Computed values

Within PBEsol on HSE06 geometries, Tc on Ga's site in wurtzite GaN (space group P63mc) (charge +2, spin 1, about C3v symmetry, nucleus: Ga with 4 N at 1.92 to 2.02 Å, 3.24 Å from the atom with the most spin, mean of 6 alike) (remark: the isotropic part lacks core polarization) is found to have a ⁶⁹Ga isotropic hyperfine coupling of 35.6 MHz and an axial hyperfine coupling constant b of ⁶⁹Ga (with A∥ = a + 2b) of 3.48 MHz.
Within PBEsol on HSE06 geometries, W replacing Ga in zincblende GaP (charge +1, spin 1, about Td symmetry, nucleus: Ga with 4 P at 2.36 to 2.37 Å, 7.71 Å from the atom with the most spin, mean of 12 alike) (remark: the isotropic part lacks core polarization) is found to have a ⁶⁹Ga isotropic hyperfine coupling of 2.99 MHz and an axial hyperfine coupling constant b of ⁶⁹Ga (with A∥ = a + 2b) of 0.29 MHz.
Within DFT-HSE06, Li replacing Ga paired with N replacing O in monoclinic Ga$_2$O$_3$ (charge +2, spin 1/2, on the Ga site with 4 O at a mean 1.84 Å and the O site with 3 Ga at a mean 1.87 Å, about C1 symmetry, nucleus: Ga with 3 O at 1.80 to 1.86 Å and 1 N at 2.06 Å, 2.06 Å from the atom with the most spin) (remark: the isotropic part lacks core polarization) is found to have a ⁶⁹Ga isotropic hyperfine coupling of -1.03 MHz and an axial hyperfine coupling constant b of ⁶⁹Ga (with A∥ = a + 2b) of 7.55 MHz.
An As-on-Ga antisite defect paired with Te replacing As in cubic GaAs (charge 0, spin 1/2, about C3v symmetry, nucleus: Ga with 4 As at 2.45 to 2.46 Å, 8.11 Å from the atom with the most spin, mean of 6 alike) was studied in DD-PBE0 on HSE06 geometries (remark: the isotropic part lacks core polarization), where its ⁶⁹Ga isotropic hyperfine coupling equals 63.8 MHz and its axial hyperfine coupling constant b of ⁶⁹Ga (with A∥ = a + 2b) equals 1.02 MHz.